Computed values

Within r2SCAN, rhombohedral Ru3Sn2Ta2 [R3m] is found to have a density of 12.28 g/cc, an energy above the lowest-energy combination of other phases of -63 meV/atom and a cohesive energy of the solid of 6.26 eV atom⁻¹.
Within r2SCAN, orthorhombic GaIr2 [Pnma] is found to have a magnetic moment per atom of 0.00 μB per atom.
rhombohedral LiS2Zr [R3m] was studied in r2SCAN, where its magnetic moment per atom equals 0.00 μB per atom.
orthorhombic As3SeTh4 [Pmmm] was studied in r²SCAN+rVV10, where its shear modulus μ equals 46 GPa and its Young's modulus equals 121 GPa.
Within HSE06, monoclinic Ca5P8 [C2/m] is found to have an atomic volume of 22.5 Å^3/atom.
Within r2SCAN, a He_i center in orthorhombic GeHf3N [Cmcm] is found to have a binding energy Eb of one inserted He atom of -3.23 eV, an excess volume of the cell with one added He atom over the pristine cell of 4.9 Å3 and a net spin moment change of the simulation cell after inserting one helium atom of 0.00 μ_B.
Within r²SCAN+rVV10, K2HfI6 [C2/m] is found to have a heat of formation of -1.34 eV atom⁻¹.
Within HSE06, BaNb2O4 [Pbcm] is found to have a computed bandgap of 1.44 eV.
Within r²SCAN+U, KTP-type CrFKO4P (remark: the magnetic order is undecided) is found to have a maximum local magnetic moment of 2.43 μ_B, a magnetization of 0.33 T and an energy advantage of parallel spin alignment over the best alternative arrangement of 0.0 meV per magnetic atom.
Within HSE06, as a correction to r²SCAN, a rhombohedral Ba3O9W2(01-12) slab [R-3c] is found to have an electron affinity (EA) from the HSE06 hybrid functional of 1.97 eV and a HSE06 depth of the valence band maximum below the vacuum level of 7.10 eV.
a tetragonal CuTa2(001) slab [I4/mcm] was studied in r2SCAN, where its surface energy σ equals 2.73 J/m^2.
Ni2Ga3 [P-3m1] was studied in r2SCAN, where its B0 equals 144 GPa.
Within r2SCAN, rhombohedral GaNiSr2 [R3m] is found to have a magnetic moment per atom of 0.00 μB per atom.
monoclinic HgS3Zn2 [Cc] was studied in HSE06, where its computed bandgap equals 2.15 eV.
SrGeO3 [P-1] was studied in r2SCAN, where its density equals 4.59 g/cc, its energy above the lowest-energy combination of other phases equals -40 meV/atom and its cohesive energy of the solid equals 5.36 eV atom⁻¹. In the lab, it shows a density of 4.47 g/cm³ (triclinic, direct density measurement).
Within r2SCAN, DyAg2In [Fm-3m] is found to have a density of 9.84 g/cc, an energy above the lowest-energy combination of other phases of -36 meV/atom and a DOS at the Fermi level of 0.33 per eV per atom.
Within HSE06+D3, hexagonal N2WZn [P63mc] is found to have a computed bandgap of 0.68 eV.
orthorhombic Mn2NZn [Cmcm] was studied in r2SCAN, where its maximum local magnetic moment equals 3.16 μ_B, its magnetization equals 0.00 T, its absolute spin polarisation at the Fermi level equals 0.00 % and its energy advantage of parallel spin alignment over the best alternative arrangement equals -218 meV per magnetic atom.
hexagonal B7InO24Sb8Sr24 [P-6m2] was studied in r²SCANh, where its atomic volume equals 21.6 Å^3/atom.
Within r²SCAN+rVV10, a hexagonal Rh3SrZn2(20-21) slab [P6/mmm] is found to have a surface energy σ of 1.72 J/m^2.
monoclinic Ba2InPt2 [C2/c] was studied in r²SCAN+rVV10, where its heat of formation equals -0.84 eV atom⁻¹.
Within r2SCAN, Ni2RhB [Cmcm] is found to have a heat of formation of -0.22 eV atom⁻¹.
a L12 Al3Lu(111) slab was studied in RPA, on RPBE's structures, where its CO adsorption energy (RPA) equals -0.64 eV.
tetragonal Li2MnO4Sn [I-4m2] was studied in r2SCAN, where its density equals 5.05 g/cc, its energy above the lowest-energy combination of other phases equals 58 meV/atom and its cohesive energy of the solid equals 4.60 eV atom⁻¹.